Calculated properties

| crystal | space group | functional | calculated bandgap [eV] | lab value |
|---|---|---|---|---|
| ordered PbZr0.75Ti0.25O3 | Pm, No. 6 | HSEsol | 3.8 | - |
| Ti3W | P6_3/mmc, No. 194 | r²SCAN | 0.0 | - |
| Al10Si2O19 | Pm | HSE06 | 5.8 | - |
| BS | P2/m | r²SCAN | 1.9 | BS (rhombohedral (r-BS), R-3m): optical gap 3.1 eV (powder, absorption onset at 400 nm, p-type, UV-vis absorption) |
| ZnB4P4 | R3m, No. 160 | r²SCAN | 0.0 | - |
| Ba3MgTe2S3 | Imm2 | r2SCAN+rVV10 | 1.2 | - |
| CaTiTaVCo2RuSb4 | R3m, No. 160 | GGA-PBEsol | 0.1 | - |
| yuanjiangite (AuSn) | - | r²SCAN | 0.0 | band gap 0 eV (B8_1, a metal, no gap) |
| Li5Ag4GeSb2 | P3m1, No. 156 | r²SCAN | 0.0 | - |
| SrLaHfTaO4N2 | P2_1, No. 4 | HSE06 | 3.3 | - |
| chalcopyrite ZnGeAs2 | I-42d | DD-r2SCANH with spin-orbit coupling | 0.9 | band gap 1.16 eV (chalcopyrite) |
| LiMg2AlS4 | I-42m | HSE06 | 4.7 | - |